DFT results

At the HSE06 on r²SCAN geometries level, a Ga atom (bonded to 5 O; 3.87 Å from the defect) at an O vacancy holding one H (charge -1; as H on metal; the missing O was bonded to 2 In and 2 Zn; nearest metals In at 1.7 Å, Zn at 1.8 Å, In at 2.1 Å, Zn at 2.3 Å and Ga at 3.4 Å) in amorphous InGaZnO4 with a low mass density of 5.24 g cm⁻³ (remark: such values missed their lab check; a learned potential made the glass; it may ionize in a larger cell; metals trap two of the electrons, and in HSE06 such forms are almost never as stable as charge +1) shows a ⁷¹Ga quadrupolar coupling constant C_Q of -18.6 MHz.